Computed values

Bi4SeS (P-3m1) / BLYP / density of electronic states g(E) within roughly 0.4 eV on either side of the Fermi level: 0.502 states/eV per atom
CaY2Al9 (R-3m, No. 166), point defect Sr(Y), 1 in 8 / HSE12 / density of electronic states g(E) within roughly 0.4 eV on either side of the Fermi level: 0.346 states/eV per atom
MgAuP (P3m1, No. 156), neutral point defect Mg(Au) (3-fold site), 24-atom cell / PBEsol+D3(BJ) / density of electronic states g(E) within roughly 0.4 eV on either side of the Fermi level: 0.192 states/eV per atom
CuTiGe (Pnma, No. 62), point defect As(Ge), 12.5% As / r2SCAN / density of electronic states g(E) within roughly 0.4 eV on either side of the Fermi level: 0.603 states/eV per atom
Nb2V3W3 (Cmmm, No. 65) / r2SCAN+SOC / density of electronic states g(E) within roughly 0.4 eV on either side of the Fermi level: 1.053 states/eV per atom / enthalpy of mixing ΔH_mix from the Cmmm end members V5W3 and Nb5W3: 41.77 meV/atom
TaPt2 (Immm), neutral H interstitial, 27-atom cell / r2SCAN+SOC / density of electronic states g(E) within roughly 0.4 eV on either side of the Fermi level: 0.479 states/eV per atom
La2YPt4Ga3 (C222), neutral Ga-on-Pt antisite (site 3 of 3), 30-atom cell / HSE06 / density of electronic states g(E) within roughly 0.4 eV on either side of the Fermi level: 0.483 states/eV per atom
Ti2FeCoSb2 (I-42d, No. 122) / WC / density of electronic states g(E) within roughly 0.4 eV on either side of the Fermi level: 1.004 states/eV per atom / spin polarization P close to the Fermi level: -24.26 % / highest spin moment of any atom: 0.730 Bohr magnetons